We ran r²SCAN+rVV10 on Ba-doped m-ZrO$_2$ (P21/c), 3.12 cat% Ba, with 1.56% compensating O vacancies (film constrained in plane to the (001) net of the polar phase, biaxially strained by +2%, own lowest-energy orientation, alloy modeled by one Zr$_{31}$BaO$_{63}$ SQS) (remark: not checked against measurements) and found that its total energy difference with respect to the Pca2_1 ferroelectric film is -43.3 meV per formula unit.

We ran r²SCAN+rVV10 on Ca-doped antipolar orthorhombic Pbca HfO$_2$ with 3.12% Ca on the cation sites and 1.56% charge-compensating O vacancies on the O sites (film constrained in plane to the (001) net of the polar phase, biaxially strained by +2%, own lowest-energy orientation, alloy modeled by one Hf$_{31}$CaO$_{63}$ SQS) (remark: not checked against measurements) and found that its total energy difference with respect to the Pca2_1 ferroelectric film is -30.3 meV per formula unit.

When antipolar orthorhombic (Pbca) Hf0.5Zr0.5O2 with Ge on 6.25% of the cation sites (clamped to the polar phase's (001) plane at -3% biaxial strain, in its own lowest orientation, one quasi-random Hf15Zr15Ge2O64 cell) is calculated with HSE06 on r²SCAN+rVV10 geometries (remark: not checked against measurements), the total energy difference with respect to the Pca2_1 ferroelectric film is -44.0 meV per formula unit.

We ran DFT (PBEsol) on Mg-doped antipolar orthorhombic Pbca ZrO$_2$ with 3.12% Mg on the cation sites and 1.56% charge-compensating O vacancies on the O sites (film constrained in plane to the (001) net of the polar phase, biaxially strained by -2%, own lowest-energy orientation, alloy modeled by one Zr$_{31}$MgO$_{63}$ SQS) (remark: not checked against measurements) and found that its total energy difference with respect to the Pca2_1 ferroelectric film is -37.6 meV per formula unit.

When Ca-doped antipolar orthorhombic Pbca Hf$_{0.5}$Zr$_{0.5}$O$_2$ with 3.12% Ca on the cation sites and 1.56% charge-compensating O vacancies on the O sites (film constrained in plane to the (001) net of the polar phase, biaxially strained by 0%, own lowest-energy orientation, alloy modeled by one Zr$_{16}$Hf$_{15}$CaO$_{63}$ SQS) is calculated with r²SCAN+rVV10 (remark: not checked against measurements), the total energy difference with respect to the Pca2_1 ferroelectric film is -13.3 meV per formula unit.

When non-polar orthorhombic (Pbcn) HfO2 with uncompensated vacancies on 3.12% of the O sites (epitaxially constrained to the polar phase's 0% biaxially strained (001) plane, in its own most stable orientation, Hf$_{32}$O$_{62}$ cell) is calculated with HSE06 on r²SCAN+rVV10 geometries (remark: not checked against measurements), the total energy difference with respect to the Pca2_1 ferroelectric film is 36.7 meV per formula unit.

When cerium-doped ZrO$_2$, antipolar orthorhombic phase (Pbca), dopant concentration 6.25% of cation sites (film constrained in plane to the (001) net of the polar phase, biaxially strained by -1%, own lowest-energy orientation, alloy modeled by one Zr$_{30}$Ce$_2$O$_{64}$ SQS) is calculated with r²SCAN+rVV10 (remark: not checked against measurements), the total energy difference with respect to the Pca2_1 ferroelectric film is -14.9 meV per formula unit.

We ran DFT (PBEsol) on monoclinic (P21/c) Hf0.5Zr0.5O2 with Sc on 6.25% of the cation sites and compensating vacancies on 1.56% of the O sites (clamped to the polar phase's (001) plane at 0% biaxial strain, in its own lowest orientation, one quasi-random Hf15Zr15Sc2O63 cell) (remark: not checked against measurements) and found that its total energy difference with respect to the Pca2_1 ferroelectric film is -48.5 meV per formula unit.